Simulation summary

Compound; System; Method; Remark; Solute-induced increase in specific grain boundary resistance [fΩ m²]; Resistance-area product [fΩ m²]; Mean electron reflection probability [%]; Landauer–Büttiker conductance per unit area [×10¹⁵ S/m²]
Ta at the [11̄0]-tilt Σ3 (112) coherent twin boundary in body-centered cubic Mo; substitutional at Mo site, 2.74 solute atoms/nm²; r²SCAN + Landauer transport; "this method missed its lab check on pure metals' clean boundaries; the solute hardly binds there; the solute's site lies off the boundary plane; may not be converged"; 0.073; 0.733; 46.8; 0.6382